First-principles data

Crystal  Symmetry  System  Method  Remark  Lowest stable charge [e]
PbZrO3  Pbam  S on O's site, on the 4f site with 2 Zr neighbours at a mean 2.05 Å  r2SCAN with HSE06 band edges  a charge may not be stable; a lower state may be missing; a further charge may be stable  -2
1T-HfS₂  -  Ruᵢ defect  DFT-HSE06  a lower state may be missing; a charge may not be stable; a further charge may be stable; this method missed its lab check  -1
Ge4SeS3  P-1  interstitial Mg, an ordered alloy  r2SCAN+rVV10 with HSE06 band edges  a further charge may be stable; a lower state may be missing; the guest may have taken a host atom's site  0.00
luzonite Ga₃AlAs₄  P-43m  Ruᵢ defect, an ordered alloy  DD-RSH-CAM  a lower state may be missing; this method missed its lab check  0.00